DFT results

When Li2InPTe (space group P4/mmm, no. 123) is calculated with DFT (PBEsol), the density is 4.500 g/cm³, the mean distance to the nearest neighbour is 2.588 Å, the lattice constant a is 3.757 Å, the lattice constant c is 7.512 Å and the mean distance from the In site to its 4 nearest neighbours is 2.656 Å.
We ran DFT (r2SCAN) on Li2Ag3 (space group I4/mmm, no. 139) (+2.4% biaxial strain in (001), no Poisson relaxation) and found that its calculated band gap is 0.00 eV.
We ran DFT (PBE) on ordered In0.8Ga0.2Sb (space group R3m, no. 160) (ε = +1% along [11-20], all other strain components zero) and found that its mean distance to the nearest neighbour is 2.823 Å, its shortest distance from Ga to its first shell of neighbours is 2.708 Å and its longest distance from Ga to its first shell of neighbours is 2.808 Å.
We ran DFT (PBEsol) on MoSeTe (space group P-6m2, no. 187) (under biaxial strain of +2.25% in the (0001) plane) (remark: doubtful: the gap is so narrow that the bands may be inverted) and found that its mean electron mass is 0.64 electron masses.